First-principles data

β-silicon nitride, point defect C$_{\mathrm{N}}$, +1 charge state, on the 3-fold coordinated N site (N–Si = 1.73 Å)
functional: r2SCAN meta-GGA
remark: such values missed their lab check
initial-state N 1s core-level binding energy shift relative to the pristine crystal for an atom 1.7 Å from the defect center: 3.25 eV
N 1s binding-energy shift from the defect-free crystal in the initial-state approximation (average of 3 atoms 2.7 Å from the defect center): 0.36 eV
N 1s binding-energy shift from the defect-free crystal in the initial-state approximation (average of 3 atoms 2.9 Å from the defect center): 0.39 eV
N 1s binding-energy shift from the defect-free crystal in the initial-state approximation (average of 2 atoms 3.2 Å from the defect center): 0.60 eV
initial-state N 1s core-level binding energy shift relative to the pristine crystal for an atom 3.4 Å from the defect center: 0.67 eV
N 1s binding-energy shift from the defect-free crystal in the initial-state approximation (average of 3 atoms 4.4 Å from the defect center): 0.73 eV

gallium nitride, F$_{\mathrm{N}}$–F$_{\mathrm{i}}$ center, q = +1
functional: r2SCAN meta-GGA
remark: such values missed their lab check
initial-state N 1s core-level binding-energy shift relative to the perfect crystal (single atom 3.3 Å from the defect center, highest value among 3 inequivalent sites at that distance): 0.65 eV
initial-state N 1s core-level binding energy shift relative to the pristine crystal for an atom 3.4 Å from the defect center: 0.23 eV